| compound | symmetry | case | theory | remark | mean electron effective mass [electron masses] |
|---|---|---|---|---|---|
| Cs2PtI6 | Fm-3m | +0.8% biaxial strain in the (111) plane | r2SCAN+rVV10 | - | 0.35 |
| CsO3Cl | P21/m, #11 | - | PBEsol | doubtful | 1.92 |
| NaAgCuF4 | Pc, #7 | - | PBEsol+U | doubtful | 2.92 |
| Ba2TiPbO6 | Amm2 | +1.5% biaxial strain in the (001) plane | LDA+U | - | 0.39 |
| Sr2ZrSnO6 | P4/mmm, #123 | - | PBEsol | - | 0.32 |
| In2GaP3 | P3m1, #156 | ε_biax = +1.5% in the (0001) plane, all other strains zero | PBEsol | - | 0.06 |
| Cs2Ge2Cl3Br3 | Cm, #8 | under an applied pressure of 2 GPa | PBE | - | 0.13 |
| alpha-NaOH | - | ε_biax = +4.5% in the (001) plane, all other strains zero | SCAN | - | 0.52 |
| cubic SrZrO3 | Pm-3m, #221 | ε_biax = +3% in the (111) plane, all other strains zero | PBEsol | - | 0.50 |
| Pb2ScNbO6 | Amm2, #38 | under uniaxial strain of +1% in the [100] direction | PBEsol | doubtful | 0.96 |
| Cd6Se5Te | R3 | +3% uniaxial strain along [0001] | r2SCAN+D3(BJ) | - | 0.09 |
| PbMgS2 | R3m | - | rev-vdW-DF2 | - | 0.54 |
| Cd3Zn3S4Se2 | P3m1, #156 | -1% (0001) biaxial strain | PBE | - | 0.11 |
| Na2LiS3 | Amm2, #38 | -1% (001) biaxial strain | PBE | - | 0.33 |
| GeSiO4 | Cc | on the lattice of SnSiO4 | LDA | - | 0.96 |
| TiSiO4 | Imm2, #44 | - | PBEsol+U | doubtful | 5.16 |